DFT results

crystal; system; functional; remark; result
amorphous Ga-Zn oxide (Ga:Zn = 5:1); "Ga atom (bonded to 4 O; 3.82 Å from the defect) at an O vacancy holding two H (charge 0; as two H on metals; the missing O was bonded to 3 Ga; nearest metals Ga at 1.7 Å, Ga at 1.9 Å, Ga at 2.3 Å, Ga at 3.3 Å and Ga at 3.4 Å)"; HSE06 on r2SCAN geometries; "such values missed their lab check; a learned potential made the glass"; C_Q(⁷¹Ga) 15.1 MHz
amorphous 1:4:1 indium-gallium-zinc oxide; "Ga atom (bonded to 4 O; 3.60 Å from the defect) at interstitial H (charge -1; as a hydroxyl; nearest metals In at 2.4 Å, Ga at 2.5 Å, Ga at 2.7 Å, In at 2.8 Å and In at 2.8 Å)"; HSE06 on r2SCAN geometries; "such values missed their lab check; a learned potential made the glass; metals trap two of the electrons, and in HSE06 such forms are almost never as stable as charge +1; includes a lasting rearrangement of the glass"; C_Q(⁷¹Ga) 16.6 MHz
non-crystalline Ga-Zn oxide of metal composition Ga:Zn = 2:1; "Ga atom (with a share of the trapped electrons; neighbours O at 1.86, 1.87 and 1.92 Å; nearest metal Ga at 2.43 Å; 2.77 Å from the defect) at an O vacancy (charge 0; the missing O was bonded to 3 Ga; nearest metals Ga at 1.4 Å, Ga at 2.2 Å, Ga at 2.8 Å, Zn at 3.3 Å and Ga at 3.3 Å)"; HSE06 on r2SCAN geometries; "such values missed their lab check; a learned potential made the glass"; "C_Q(⁷¹Ga) -21.6 MHz; EFG tensor asymmetry 0.70"
Ga2O3 in the amorphous state; Ga atom (bonded to 5 O at 1.86 to 2.10 Å), defect-free, quenched sample 6; HSE06 on r2SCAN geometries; "such values missed their lab check; a learned potential made the glass"; C_Q(⁷¹Ga) -17.9 MHz
amorphous In-Ga oxide (In:Ga = 1:5); Ga atom (bonded to 4 O at 1.84 to 1.96 Å), defect-free, quenched sample 6; r2SCAN; "such values missed their lab check; a learned potential made the glass"; "C_Q(⁷¹Ga) -28.3 MHz; EFG tensor asymmetry 0.66"
amorphous 1:1:2 indium-gallium-zinc oxide; "Ga atom (bonded to 4 O; 3.29 Å from the defect) at an O vacancy holding one H (charge -1; as H on metal; the missing O was bonded to 1 Ga and 2 Zn; nearest metals Zn at 1.6 Å, Ga at 1.7 Å, Zn at 2.1 Å, Zn at 3.2 Å and Ga at 3.3 Å)"; HSE06 on r2SCAN geometries; "such values missed their lab check; a learned potential made the glass; it may ionize in a larger cell; metals trap two of the electrons, and in HSE06 such forms are almost never as stable as charge +1"; C_Q(⁷¹Ga) -18.6 MHz
amorphous Ga-Zn oxide (Ga:Zn = 1:5); "Ga atom (bonded to 5 O; 2.62 Å from the defect) at interstitial H (charge -1; as H on metal; nearest metals Zn at 1.6 Å, Ga at 2.6 Å, Zn at 2.7 Å, Zn at 3.0 Å and Ga at 3.0 Å)"; HSE06 on r2SCAN geometries; "such values missed their lab check; a learned potential made the glass; usually not the lowest form at this charge; includes a lasting rearrangement of the glass"; C_Q(⁷¹Ga) -13.6 MHz
amorphous 2:1:3 indium-gallium-zinc oxide; "Ga atom (bonded to 4 O; 3.63 Å from the defect) at an O vacancy (charge 0; the missing O was bonded to 2 In and 1 Zn; nearest metals In at 1.7 Å, In at 2.2 Å, Zn at 2.4 Å, In at 3.0 Å and In at 3.1 Å)"; LAK on r2SCAN geometries; "such values missed their lab check; a learned potential made the glass; the sign means little, as η is near 1"; C_Q(⁷¹Ga) -15.3 MHz
amorphous In-Ga-Zn oxide (In:Ga:Zn = 3:2:1); "Ga atom (bonded to 4 O; 2.51 Å from the defect) at an O vacancy (charge +2; the missing O was bonded to 1 In, 1 Ga and 1 Zn; nearest metals In at 2.2 Å, Ga at 2.5 Å, Zn at 2.7 Å, Zn at 2.7 Å and In at 3.5 Å)"; HSE06 on r2SCAN geometries; "such values missed their lab check; a learned potential made the glass"; C_Q(⁷¹Ga) 28.8 MHz
amorphous 2:3:1 indium-gallium-zinc oxide; "Ga atom (bonded to 5 O; 3.27 Å from the defect) at interstitial H (charge -1; as a hydroxyl; nearest metals Zn at 2.4 Å, Zn at 2.5 Å, In at 2.6 Å, Ga at 2.9 Å and Ga at 3.3 Å)"; r2SCAN; "such values missed their lab check; a learned potential made the glass; metals trap two of the electrons, and in HSE06 such forms are almost never as stable as charge +1; includes a lasting rearrangement of the glass"; "C_Q(⁷¹Ga) -9.6 MHz; EFG tensor asymmetry 0.85"
amorphous Ga-Zn oxide (Ga:Zn = 1:1); "Ga atom (bonded to 4 O; 3.63 Å from the defect) at an O vacancy (charge +2; the missing O was bonded to 1 Ga and 2 Zn; nearest metals Ga at 2.3 Å, Zn at 2.4 Å, Zn at 2.9 Å, Ga at 2.9 Å and Ga at 3.1 Å)"; r2SCAN; "such values missed their lab check; a learned potential made the glass"; "C_Q(⁷¹Ga) 13.9 MHz; EFG tensor asymmetry 0.64"
non-crystalline Ga-Zn oxide of metal composition Ga:Zn = 1:2; "Ga atom (bonded to 4 O; 4.00 Å from the defect) at interstitial H (charge -1; as a hydroxyl; nearest metals Ga at 2.4 Å, Zn at 2.5 Å, Zn at 2.5 Å, Zn at 2.7 Å and Zn at 2.7 Å)"; HSE06 on r2SCAN geometries; "such values missed their lab check; a learned potential made the glass; metals trap two of the electrons, and in HSE06 such forms are almost never as stable as charge +1; includes a lasting rearrangement of the glass"; C_Q(⁷¹Ga) -21.7 MHz
amorphous 3:1:1 indium-gallium-zinc oxide; "Ga atom (bonded to 4 O; 2.91 Å from the defect) at interstitial H (charge +1; as a hydroxyl; nearest metals In at 2.6 Å, Ga at 2.7 Å, In at 2.7 Å, In at 2.8 Å and In at 2.8 Å)"; LAK on r2SCAN geometries; "such values missed their lab check; a learned potential made the glass; the sign means little, as η is near 1"; C_Q(⁷¹Ga) 14.5 MHz
amorphous 1:2:1 indium-gallium-zinc oxide; "Ga atom (bonded to 4 O; to 5 O without the defect; 2.36 Å from the defect) at interstitial H (charge -1; as a hydroxyl; nearest metals Ga at 2.4 Å, Ga at 2.4 Å, In at 2.8 Å, Ga at 2.9 Å and Ga at 3.0 Å)"; HSE06 on r2SCAN geometries; "such values missed their lab check; a learned potential made the glass; it may ionize in a larger cell; metals trap two of the electrons, and in HSE06 such forms are almost never as stable as charge +1; includes a lasting rearrangement of the glass"; C_Q(⁷¹Ga) 10.5 MHz
amorphous In-Ga oxide (In:Ga = 1:2); "Ga atom (bonded to 5 O; to 4 O without the defect; 2.44 Å from the defect) at an O vacancy holding two H (charge +2; as one H on metal and a hydroxyl; the missing O was bonded to 1 In and 2 Ga; nearest metals Ga at 1.9 Å, In at 2.2 Å, Ga at 2.5 Å, Ga at 2.8 Å and Ga at 3.6 Å)"; HSE06 on r2SCAN geometries; "such values missed their lab check; a learned potential made the glass"; C_Q(⁷¹Ga) -17.0 MHz
amorphous 1:3:2 indium-gallium-zinc oxide; "Ga atom (neighbours O at 1.82, 1.86 and 1.93 Å; H at 1.55 Å; nearest metal Ga at 3.20 Å; 1.55 Å from the defect) at an O vacancy with one H 3.9 Å away (charge -1; as H on metal; the missing O was bonded to 2 Ga and 1 Zn; the metals nearest to the vacant site are Zn at 1.2 Å, Ga at 1.8 Å, Ga at 2.2 Å, Zn at 3.1 Å and Zn at 3.6 Å)"; r2SCAN; "such values missed their lab check; a learned potential made the glass; metals trap two of the electrons, and in HSE06 such forms are almost never as stable as charge +1; includes a lasting rearrangement of the glass; the sign means little, as η is near 1"; "C_Q(⁷¹Ga) -28.8 MHz; EFG tensor asymmetry 0.89"